First-principles data

When Ga7AlN8 [Cm] (uniaxial strain ∥ [010]: -1%) is calculated with DFT-PBE, the longest N bond length in the first coordination shell is 1.979 angstrom and the average strain perpendicular to the loading direction is 0.231 %.